Calculated properties

WC predicts that B2NP (P3m1) (+3% biaxial strain in the (11-20) plane, other dimensions held) has a ΔE vs. the undeformed cell of 27.82 meV per atom and an average in-plane stress (tensile positive) of 15.51 GPa.

As measured, unstrained Al (Fm-3m) has a band gap of 0 eV (a metal, no gap). HSE06 gives hcp aluminum (+1.6% [0001] uniaxial strain, lateral dimensions fixed) a computed VBM–CBM gap of 0.00 eV.

r²SCAN predicts that LaYO$_{4}$ (Cm, No. 8) has a formation energy of -3.17 eV atom⁻¹.

r²SCAN+rVV10 predicts that Ca$_{2}$NiPtGa (Imm2, No. 44) (at p = 1.5 GPa) has a DOS within ~0.2 eV of E$_{F}$ of 0.465 states/eV per atom.

r²SCAN gives TaIrRhNi (Pmmm) a bulk resistivity at room temperature of 21.0 μΩ·cm.

SCAN+rVV10 gives CsBaCO$_{3}$F (P-6m2, No. 187) a V/N of 19.4 Å^3/atom.

HSE06 predicts that MgAl2Se4 (I-42m) (-1.5% biaxial strain in the (001) plane) has a V/N of 24.9 Å^3/atom.

PET-MAD-S 1.6 (machine-learned potential) gives InGa$_{6}$N$_{5}$As$_{2}$ (R3m, No. 160) (remark: without LO-TO splitting) a top zone-centre optical mode of 718 cm^-1.

rVV10 gives HfZrSe$_{2}$Te$_{2}$ (P-6m2, No. 187) a computed VBM–CBM gap of 0.00 eV.

PBEsol gives BaMg2P2 (P-3m1) a formation energy of -0.96 eV atom⁻¹.

PBEsol predicts that AuAgIn$_{4}$ (P4/mmm, No. 123) (remark: without LO-TO splitting) has a top zone-centre optical mode of 151 cm^-1.

PET-OMAD-S (machine-learned potential) predicts that ScIr$_{3}$ (Pm-3m, No. 221) (fixed TiIr$_{3}$ cell) (remark: without LO-TO splitting) has a top zone-centre optical mode of 300 cm^-1.